Within r2SCAN meta-GGA, Ta_Sc in Sc4Os7Ge6 (space group Im-3m) (1-in-8 replacement) is found to have a lattice constant a of 8.136 Å, a mean distance from the doped site to its 12 nearest neighbours of 2.865 Å and a change in volume per atom of -0.038 %.
Within DFT (PBEsol), YMn2Si2 (space group I4/mmm) is found to have a lattice constant a of 3.843 Å and a lattice constant c of 10.24 Å. When YMn2Si2 (I4/mmm) is measured, a = 3.923, c = 10.446 Å (ThCr2Si2 type, powder, X-ray diffraction).
Y2Ga2S (space group C2/m) was studied in r2SCAN meta-GGA, where its lattice constant a equals 7.044 Å, its lattice constant b equals 4.064 Å, its lattice constant c equals 7.744 Å, its density equals 5.494 g/cm³, its mean distance to the nearest neighbour equals 2.667 Å and its mean distance from S to its 6 nearest neighbours equals 2.840 Å.
Within r2SCAN meta-GGA, Ni_Co in Co2FeSi (space group Fm-3m) (1-in-16 replacement) is found to have a lattice constant a of 5.597 Å, a mean distance from the doped site to its 8 nearest neighbours of 2.418 Å and a change in volume per atom of -0.128 %.
Within r2SCAN meta-GGA, Ga4N2PAs (space group Pmm2) is found to have a lattice constant a of 3.565 Å, a lattice constant b of 7.136 Å and a lattice constant c of 5.010 Å.
Ga2Al2PAs3 (space group Cm) was studied in r2SCAN meta-GGA, where its lattice constant a equals 11.23 Å, its lattice constant b equals 7.953 Å and its lattice constant c equals 9.731 Å.
Ni_B in chalcopyrite CuBS2 (1-in-10 replacement) was studied in r2SCAN meta-GGA, where its lattice constant a equals 4.999 Å, its lattice constant c equals 9.205 Å, its mean distance from the doped site to its 4 nearest neighbours equals 2.177 Å and its change in volume per atom equals 2.254 %.
In7P6As (space group Imm2) was studied in r2SCAN meta-GGA, where its lattice constant a equals 4.198 Å, its lattice constant b equals 29.38 Å and its lattice constant c equals 5.933 Å.
Within r2SCAN meta-GGA, SrMg2Ag4 (space group I4/mmm) is found to have a lattice constant a of 7.226 Å, a lattice constant c of 5.702 Å, a density of 6.332 g/cm³, a mean distance to the nearest neighbour of 2.859 Å and a mean distance from Sr to its 20 nearest neighbours of 3.568 Å.
Na substituting for In in phi-AgIn2 (space group I4/mcm) (1 in 16) was studied in r2SCAN meta-GGA (remark: doubtful: the k-mesh, or the interpolation on it, may be too coarse), where its lattice constant a equals 6.875 Å and its lattice constant c equals 5.721 Å.
zinc metagermanate ilmenite was studied in DFT (PBEsol), where its lattice constant a equals 4.987 Å, its lattice constant c equals 13.85 Å, its density equals 6.215 g/cm³, its mean distance to the nearest neighbour equals 1.904 Å and its mean distance from Ge to its 6 nearest neighbours equals 1.912 Å. In experiments on it, a = 4.957, c = 13.86 Å (ilmenite type, high-pressure phase).
Within r2SCAN meta-GGA, Ca6Pt2Au (space group P-31m) is found to have a lattice constant a of 7.081 Å, a lattice constant c of 6.733 Å, a density of 4.700 g/cm³, a mean distance to the nearest neighbour of 2.857 Å and a mean distance from Pt to its 6 nearest neighbours of 2.842 Å.